DFT results

Co3Al3Si4 (Im-3m, cubic), Zn-for-Al substitution, 1 in 12 / r²SCAN / DOS within ~0.4 eV of EF: 0.275 states/eV per atom
VPtGa (I4mm, tetragonal), (110)-oriented surface, 5.9 Å film / HSE06 / DOS within ~0.2 eV of EF: 0.408 states/eV per atom
CaBi2O4 (C2/m, monoclinic), (001)-oriented surface, 18.3 Å film / SCAN / ionisation energy: 5.82 eV
In4AlN5 (I-4m2, tetragonal), (100)-oriented surface, 6.9 Å film / HSE06 (remark: doubtful: the cells may differ in a second way, such as a distortion that only some of them made, so their differences needn't come from the stated change) / ionisation energy: 5.77 eV
SnSi15 (Pmm2, orthorhombic), Ge-for-Si substitution (site 2 of 11), 1 in 30 / GW (G0W0@HSE06) / calculated largest eigenvalue gap in the neighborhood of the Fermi level: 0.848 eV / calculated occupied-unoccupied gap: 0.848 eV
CdIn2O4 (I41/amd), Nb substituting for In, 1 in 8 / r²SCAN+D3(BJ) (remark: doubtful) / substitution energy E_sub: -1.01 eV
Cu2NiO3 (Pmmn, orthorhombic), (010)-oriented surface, 18.7 Å film / PBEsol (remark: not the ground state) / DOS within ~0.2 eV of EF: 0.582 states/eV per atom / spin polarisation in the vicinity of the Fermi level: -5.19 % / largest atomic spin magnetic moment: 1.357 μ_B
Ba2Pt6AlP (R-3m), (11-20) surface, 6.5 Å film / PBEsol / calculated energy band gap: 0.00 eV
Ga2BP3 (P3m1, trigonal) / PBEsol / bulk modulus: 100 GPa
MoPt5 (P-62m, hexagonal) / MEAM (force field) (remark: without LO-TO splitting) / highest-frequency Γ mode without LO–TO splitting: 208 1/cm
Ca5Ag (C2/m, monoclinic) / PBEsol / lowest q = 0 optical phonon frequency ν_opt (minus sign if imaginary): 44.27 1/cm
Ir2NiGe4 (C2/m, monoclinic), (110)-oriented surface, 10.1 Å film / HISS / DOS within ~0.2 eV of EF: 0.291 states/eV per atom